First-principles data

- AgInSe2 (Pna21), (010) surface, 12.8 Å film: r²SCAN electron affinity 4.63 eV
- SnFBr (P2$_1$/m), nanosheet, 1 layer: DFT-LDA electron affinity 3.28 eV
- Li$_4$BaAs$_2$ (R-3m), (10-11) facet, 11.4 Å film: rev-vdW-DF2 electron affinity 2.27 eV
- KGeNO (Pca2$_1$), (100) facet, 11.5 Å film: GGA-PBEsol electron affinity 2.50 eV
- Cd$_3$Zn$_2$S$_2$Te$_3$ (R3m), (11-20) facet, 4.3 Å film: GGA-PBEsol electron affinity 3.41 eV
- Ga$_3$Al$_2$P$_5$ (Imm2), (010) facet, 9.6 Å film: HSEsol electron affinity 4.45 eV
- Na2Li2PbSb2, (10-11) film, about 8 Å thick (on the ordered crystal's own axes), with Cu for the outermost Li: r²SCAN electron affinity 3.47 eV
- Li2ReBr6 (P-31m), sheet, 1 layer: HISS (remark: not the ground state) electron affinity 4.43 eV
- In$_3$GaPAs$_3$ (P3m1), (11-20) facet, 6.3 Å film: PBEsol+D3(BJ) electron affinity 4.22 eV
- In5P4Sb (Imm2), (010) surface, 10.6 Å film: HSE electron affinity 3.88 eV
- SiP2, sheet: HSE electron affinity 3.95 eV
- PbB$_2$Se$_4$ (I422), (100) facet, 7.4 Å film: DFT-LDA electron affinity 4.23 eV
- Sr3GeO (Pnma), (001) surface, 7.1 Å film: PBEsol+D3 electron affinity 0.33 eV
- Cd3Hg2Se2Te3 (Cm), (010) surface, 9.0 Å film: HSE electron affinity 4.06 eV
- InGaSe$_3$ (P2$_1$/m), nanosheet, 2 layers: HSE06+D3(BJ) electron affinity 4.64 eV
- CdHg$_2$Zn$_2$Te$_5$ (C2), (100) facet, 15.0 Å film: HSE electron affinity 4.16 eV